PET-MAD-S 1.6 (machine-learned potential) predicts that a neutral Ti-on-Nb antisite (next to 8 Nb) in TiTa2Nb5 (I4/mmm) (32-atom cell, from the pure elements) has an E_form of 0.22 eV.
DFT-PBEsol predicts that a neutral Ir-on-Nb antisite (Ir_Nb) (site 1 of 2) in Nb2Mo4IrAl (Pm) (pure-element reservoirs, 32-atom supercell) has an E_form of -0.18 eV.
MACE-MPA-0 (machine-learned potential) gives a neutral Ba interstitial in Ba2Ag3ZnAl4 (P-4m2) (30-atom cell, from the pure elements) an E_form of 2.57 eV.
DFT-r2SCAN predicts that a neutral In-on-Al antisite (In_Al) in In5AlAs6 (P-1) (pure-element reservoirs, 48-atom supercell) has an E_form of 0.10 eV.